Relaxed structures from a DFT study of these cases:
- Ir in place of one Ti atom 1.3 Å below the Al-terminated Al3Ti(110) surface
- Ir in place of one Ti atom 4.0 Å below the Al-terminated Al3Ti(110) surface

They can include metastable forms, forms that only their symmetry keeps from distorting, and reference structures, such as a clean host or a free molecule. Many lattices were held, and may come from another functional. Learned potentials proposed many of the starting structures, and made any amorphous part.

A slab (42 Al, 1 Ir and 11 Ti atoms), relaxed in rev-vdW-DF2 with the first 18 atoms held:
54
Lattice="9.1961 0 0 -4.0263 7.6053 0 0 0 24.3" pbc="T T F"
Al 4.598 0 5.5
Al 6.992 1.268 5.5
Al 0.191 2.535 5.5
Al 2.585 3.803 5.5
Al 4.979 5.07 5.5
Al -1.823 6.338 5.5
Ti 0 0 6.854
Al 2.394 1.268 6.854
Ti 4.789 2.535 6.854
Al -2.013 3.803 6.854
Ti 0.381 5.07 6.854
Al 2.776 6.338 6.854
Al 4.598 0 8.209
Al 6.992 1.268 8.209
Al 0.191 2.535 8.209
Al 2.585 3.803 8.209
Al 4.979 5.07 8.209
Al -1.823 6.338 8.209
Al 0.003 0.001 9.564
Ti 2.399 1.27 9.63
Al 4.789 2.534 9.575
Ti 7.178 3.8 9.63
Al 0.379 5.068 9.563
Ti 2.776 6.338 9.632
Al 6.996 1.262 10.94
Al 0.191 2.534 10.923
Al 2.582 3.808 10.94
Al 4.977 5.076 10.94
Al -1.822 6.337 10.923
Al 0.575 7.6 10.94
Ti 0.018 0.01 12.265
Al 2.397 1.267 12.309
Ti 4.789 2.535 12.291
Al 7.182 3.801 12.309
Ti 0.363 5.061 12.265
Al 2.776 6.338 12.297
Al 4.587 0.019 13.637
Al 6.984 1.289 13.636
Al 0.191 2.536 13.631
Al 2.594 3.782 13.636
Al 4.992 5.053 13.637
Al -1.822 6.338 13.631
Ir 2.775 6.338 14.813
Ti 2.38 1.261 15.024
Ti -2.001 3.811 15.024
Al 0.414 5.09 15.118
Al 5.134 7.588 15.12
Al 4.788 2.536 15.172
Al 4.613 0.047 16.338
Al 6.944 1.28 16.338
Al 0.189 2.537 16.272
Al 2.63 3.792 16.337
Al 4.961 5.025 16.338
Al -1.824 6.339 16.272

A slab (42 Al, 1 Ir and 11 Ti atoms), relaxed in rev-vdW-DF2 with the first 18 atoms held:
54
Lattice="9.1961 0 0 -4.0263 7.6053 0 0 0 24.3" pbc="T T F"
Al 4.598 0 5.5
Al 6.992 1.268 5.5
Al 0.191 2.535 5.5
Al 2.585 3.803 5.5
Al 4.979 5.07 5.5
Al -1.823 6.338 5.5
Ti 0 0 6.854
Al 2.394 1.268 6.854
Ti 4.789 2.535 6.854
Al -2.013 3.803 6.854
Ti 0.381 5.07 6.854
Al 2.776 6.338 6.854
Al 4.598 0 8.209
Al 6.992 1.268 8.209
Al 0.191 2.535 8.209
Al 2.585 3.803 8.209
Al 4.979 5.07 8.209
Al -1.823 6.338 8.209
Al 0.002 0.001 9.56
Ti 2.379 1.259 9.617
Al 4.788 2.535 9.589
Ti -1.998 3.811 9.617
Al 0.378 5.068 9.56
Ti 2.775 6.337 9.643
Al 7.002 1.258 10.915
Al 0.19 2.534 10.94
Al 2.574 3.812 10.915
Al 4.977 5.084 10.915
Al -1.823 6.338 10.94
Al 0.573 7.592 10.915
Ir 4.792 2.532 12.203
Ti 0.001 0.001 12.268
Al 2.436 1.29 12.326
Al 7.141 3.781 12.325
Ti 0.379 5.069 12.268
Al 2.775 6.338 12.302
Al 6.999 1.261 13.64
Al 0.189 2.535 13.63
Al 2.574 3.809 13.642
Al 4.978 5.082 13.641
Al -1.824 6.338 13.629
Al 0.571 7.594 13.641
Ti 2.773 6.337 14.981
Ti 2.357 1.249 15.062
Al 4.785 2.534 15.09
Ti -1.982 3.819 15.061
Al 0.395 5.078 15.179
Al 5.15 7.596 15.178
Al 4.594 0.03 16.273
Al 6.963 1.284 16.273
Al 0.187 2.534 16.288
Al 2.607 3.783 16.274
Al 4.976 5.038 16.274
Al -1.826 6.336 16.288
